Crystal  Symmetry  Case  Method  Remark  Result
Cs2PtC2  P-3m1  (11-20) face, d_slab = 5.8 Å  PBE0@PBE  -  calculated electronic band gap 1.84 eV
GeSn3Si2N8  Pm  -  DFT (PBEsol)  -  mean interatomic distance between silicon and its 4 nearest neighbouring atoms 1.770 Å; mean interatomic distance between tin and its 4 nearest neighbouring atoms 2.014 Å
AlPS2Se2  P-4  neutral P interstitial, 24-atom cell  PBE+D3(BJ)  doubtful  total spin moment per cell 0.077 μB; maximum spin magnetic moment on a single atom 0.011 μB
ZrTiO4  P2/c  (001) face, d_slab = 12.7 Å  PBE+U  -  electron affinity 3.54 eV